Calculations on ScTi4C2N3 (R-3m) with r²SCAN yield a volume of 10 Å³/atom.
With r²SCAN, we obtain for NiPd4GaGe2 (I4/mcm) (no spin) a volume of 14 Å³/atom.